Computed values

Compound & Space group & Functional & Co-site V$_{zz}$ [×10²¹ V/m²] & EFG asymmetry (Co) & abs(C$_{Q}$) for Co [MHz] & Highest nuclear quadrupole resonance frequency of cobalt [MHz] \\
\hline
Fe$_{5}$Co$_{2}$Ni$_{3}$ & C2/m, no. 12 & DFT-r2SCAN & 1.81 & 0.03 & 18.4 & 3.94 \\